r2SCAN meta-GGA run on cubic CoMnCr4S8 (F-43m) finished: average second-order on-site IFC of Co atoms = 129 N/m, average second-order on-site IFC of Mn atoms = 129 N/m, average second-order on-site IFC of Cr atoms = 193 N/m, average second-order on-site IFC of S atoms = 152 N/m
r2SCAN meta-GGA run on half-Heusler titanium cobalt antimonide finished: average second-order on-site IFC of Ti atoms = 169 N/m, average second-order on-site IFC of Co atoms = 194 N/m, average second-order on-site IFC of Sb atoms = 220 N/m
r2SCAN meta-GGA run on beta-calcium tetraborate finished: average second-order on-site IFC of Ca atoms = 78 N/m, average second-order on-site IFC of B atoms = 525 N/m, average second-order on-site IFC of O atoms = 428 N/m
r2SCAN+rVV10 run on Nd2(C3H2O6)3·6H2O (R32) finished: average second-order on-site IFC of Nd atoms = 266 N/m, average second-order on-site IFC of H atoms = 245 N/m, average second-order on-site IFC of C atoms = 823 N/m, average second-order on-site IFC of O atoms = 482 N/m
r2SCAN+U run on o-terbium manganite finished: average second-order on-site IFC of Tb atoms = 219 N/m, average second-order on-site IFC of Mn atoms = 334 N/m, average second-order on-site IFC of O atoms = 179 N/m
r2SCAN+U run on orthorhombic CoFeO(PO4) (Pnma) finished: average second-order on-site IFC of Co atoms = 175 N/m, average second-order on-site IFC of Fe atoms = 261 N/m, average second-order on-site IFC of P atoms = 989 N/m, average second-order on-site IFC of O atoms = 317 N/m
r2SCAN meta-GGA run on cubic MgCu2 (Fd-3m) finished: average second-order on-site IFC of Mg atoms = 66 N/m, average second-order on-site IFC of Cu atoms = 109 N/m
r2SCAN+rVV10 run on rhombohedral K3SbSeS3 (R3c) finished: average second-order on-site IFC of K atoms = 33 N/m, average second-order on-site IFC of Sb atoms = 292 N/m, average second-order on-site IFC of Se atoms = 89 N/m, average second-order on-site IFC of S atoms = 102 N/m
r2SCAN+rVV10 run on NaGdSe2 (R-3m) finished: average second-order on-site IFC of Na atoms = 30 N/m, average second-order on-site IFC of Gd atoms = 124 N/m, average second-order on-site IFC of Se atoms = 88 N/m
r2SCAN meta-GGA run on tetragonal CdZnS2 (P-4m2) finished: average second-order on-site IFC of Cd atoms = 103 N/m, average second-order on-site IFC of Zn atoms = 99 N/m, average second-order on-site IFC of S atoms = 139 N/m
r2SCAN meta-GGA run on Gd2Ir2O7 (Fd-3m) finished: average second-order on-site IFC of Gd atoms = 192 N/m, average second-order on-site IFC of Ir atoms = 565 N/m, average second-order on-site IFC of O atoms = 212 N/m
r2SCAN+rVV10 run on rhombohedral thallic iodate (R-3) finished: average second-order on-site IFC of Tl atoms = 208 N/m, average second-order on-site IFC of I atoms = 574 N/m, average second-order on-site IFC of O atoms = 209 N/m
r2SCAN meta-GGA run on PtP2O6 (Pmna) finished: average second-order on-site IFC of Pt atoms = 411 N/m, average second-order on-site IFC of P atoms = 993 N/m, average second-order on-site IFC of O atoms = 409 N/m
r2SCAN+rVV10 run on monoclinic AgOF2 (C2) finished: average second-order on-site IFC of Ag atoms = 220 N/m, average second-order on-site IFC of O atoms = 405 N/m, average second-order on-site IFC of F atoms = 97 N/m
r2SCAN meta-GGA run on orthorhombic AgB3O5 (Pna21) finished: average second-order on-site IFC of Ag atoms = 63 N/m, average second-order on-site IFC of B atoms = 558 N/m, average second-order on-site IFC of O atoms = 440 N/m
r2SCAN meta-GGA run on Pb2Ti4O9F2 (C2/m) finished: average second-order on-site IFC of Pb atoms = 83 N/m, average second-order on-site IFC of Ti atoms = 352 N/m, average second-order on-site IFC of O atoms = 201 N/m, average second-order on-site IFC of F atoms = 68 N/m